Simulation summary

compound, system, theory, remark, transition level (0/2-) below E_c [eV], transition level (0/2-) above E_v [eV]
O_i in a-InGaZnO4, "at a site where it rests at charge 0 as a peroxide ion, with O bonded to Ga at 1.85 Å, In at 2.28 Å, In at 2.29 Å, and O bonded to Zn at 1.96 Å, In at 2.22 Å", HISS, "a learned potential made the glass; not checked against measurements, and a related check on crystals missed; one site in one model", 1.46, 1.97